Calculated properties

| Formula | Space group | System | Functional | Remark | Result | experiment |
|---|---|---|---|---|---|---|
| ZnRh$_5$Mg$_4$ | #123 | neutral Va$_{Mg}$ (8-fold site), 40-atom simulation cell, with respect to the elemental phases | MACE-MPA-0 (machine-learned potential) | - | formation energy 3.16 eV | - |
| AlIn$_7$As$_5$Sb$_3$ | #6 | neutral In$_{i}$, 32-atom simulation cell | DFT-r2SCAN | - | calculated gap between filled and empty levels 0.000 eV | - |
| (10-10) Cu$_2$Mg surface | #194 | slab thickness = 4.3 Å | DFT-HSE06 | - | calculated band gap 0.00 eV | bulk Cu2Mg (Fd-3m): band gap = 0 eV (metallic, no gap) |
| ZrRb$_2$Br$_6$ | #225 | - | DFT-PBEsol | - | volume 33.2 Å³/atom | - |
| (100) MnTlLi$_2$Br$_6$ surface | #2 | slab thickness = 20.8 Å | DFT-r2SCAN | doubtful: the cells may differ in a second way, such as a distortion that only some of them made, so their differences needn't come from the stated change | calculated band gap 0.00 eV | - |
| (101) MgBaAsH surface | #129 | slab thickness = 11.9 Å | r²SCAN+D3(BJ) | doubtful: it includes the strain energy of another functional's geometry | surface energy 0.85 J/m2 | - |
| Hf$_2$O | - | film with its surfaces parallel to the (001) planes, ~8 Å thick, outermost Hf replaced by Ti | HSEsol | - | density of states within about 0.2 eV of the Fermi level 0.618 states/eV per atom | - |
| half-Heusler AlLiSi | - | neutral Va$_{Al}$, 48-atom simulation cell, with respect to the elemental phases | PET-MAD-S 1.6 (machine-learned potential) | - | formation energy 2.29 eV | - |